Computed values

formula  space group  case  functional  remark  result
hafnon (hafnium(IV) silicate)  -  Re_Si defect, 25% Re-doped  r2SCANh  -  calculated gap between filled and empty levels 2.048 eV; net spin moment of the cell 3 μB; largest spin moment on one atom 1.391 μB
Sr4CaO5  I4/m  (001) surface, 7.6 Å film  DFT-r2SCAN  -  surface energy 0.64 J/m²
hexagonal germanium(IV) oxide  -  Ni_Ge defect, 1 of 9 replaced  N12  -  net spin moment of the cell 4 μB; largest spin moment on one atom 1.873 μB
inverse perovskite Ba3PbO  Pm-3m  -  DFT-HSE06  -  longitudinal speed of sound in a polycrystal 3.408 km/s; transverse speed of sound in a polycrystal 2.066 km/s; elastic Debye temperature 211.9 K
HgPH3  P21/m, no. 11  freestanding sheet, thickness 1 layer  HISS+SOC  -  electron affinity 2.92 eV
BaAu2Si (barium gold silicide)  I41/amd, no. 141  (110) face, 9.4 Å thick  WC  -  work function 3.11 eV
scandium thiophosphate  -  freestanding sheet  N12-SX  -  ionization potential 7.16 eV
intermetallic Ni3Au2Zn3  P-4m2, no. 115  Li_Au defect (next to 4 Ni and 8 Zn), 25% Li-doped  DFT-r2SCAN  -  lattice constant a 3.716 Å; lattice constant c 7.505 Å; mean distance from the doped site to its 12 nearest neighbours 2.633 Å; change in volume per atom -2.285 %
ZrTa2N (zirconium tantalum nitride)  P4/nmm, no. 129  C_N defect, 1 of 8 replaced  DFT-r2SCAN  -  substitution energy 1.49 eV
ordered Hf0.25Zr0.75InN2  I4mm, no. 107  -  DFT-HSE06  doubtful: it includes the strain energy of another functional's geometry  formation energy -0.70 eV per atom
intermetallic AgInBi(100)  Immm, no. 71  8.3 Å thick  SOGGA  doubtful: it includes the strain energy of another functional's geometry  surface energy 0.76 J/m²
VMoAs4 (vanadium molybdenum arsenide)  Cm, no. 8  -  DFT-PBEsol  -  density of states within about 0.4 eV of the Fermi level 0.449 states/eV per atom
BaNiSe2O8  R-3, no. 148  neutral O_i defect, 36-atom host supercell  DFT-HSE06  -  calculated widest gap near the Fermi level 4.435 eV; calculated gap between filled and empty levels 4.435 eV; net spin moment of the cell 6 μB; largest spin moment on one atom 1.777 μB
Sc4C3  I-43d, #220  Na atom occupying a Sc lattice site, 1 in every 16 substituted  PET-MAD-S 1.6 (machine-learned potential)  -  substitution energy 3.85 eV
MgHgZn2S4  Cm  -  DFT-PBEsol  -  hole mass (harmonic mean over directions) 0.518 m_e; shear modulus (Hill average) 23.12 GPa; Young's modulus (Hill average) 62.14 GPa; highest zone-centre vibration of the computed cell 365.5 cm⁻¹; Poisson's ratio (Hill average) 0.344; longitudinal speed of sound in a polycrystal 4.551 km/s
Ru4Rh5  I4/mmm  (100) surface, 8.0 Å film  vdW-DF3-opt1  -  work function 4.71 eV
UCr6P4 (uranium chromium phosphide)  P-6m2, no. 187  neutral Cr_P defect (9-fold site), supercell size: 33 atoms, reference: pure elements  SevenNet-0 (machine-learned potential)  -  formation energy 2.25 eV
ordered Cd0.125Zn0.875O  P3m1, no. 156  neutral O_i defect, supercell size: 48 atoms, reference: pure elements  DFT-r2SCAN  -  formation energy 1.44 eV
Ge2BiSb3Te8  Cm, no. 8  neutral V_Te defect (site 4 of 8), supercell size: 42 atoms, reference: pure elements  r2SCAN+rVV10  -  formation energy 1.75 eV
intermetallic PtCu3  Pm-3m, no. 221  -  TM  -  density of states within about 0.4 eV of the Fermi level 0.448 states/eV per atom
YInSe2 (yttrium indium selenide)  R3m, no. 160  (11-20) face, 8.1 Å thick  HISS  -  ionization potential 5.02 eV
ordered Hf0.8Zr0.2S1.6Te0.4  C2/m, no. 12  freestanding sheet, 2-layer slab  DFT-r2SCAN  -  ionization potential 5.23 eV
Cd3HgZn2Te6 (cadmium mercury zinc telluride)  P1, no. 1  neutral V_Te defect (site 2 of 6), supercell size: 36 atoms, reference: pure elements  r2SCAN+rVV10  -  formation energy 2.06 eV
ordered Zr0.5Ti0.5NbN2  P3m1, no. 156  S_N defect (next to 3 Nb and 3 Ti), 1 of 16 replaced  DFT-r2SCAN  -  density of states within about 0.4 eV of the Fermi level 0.298 states/eV per atom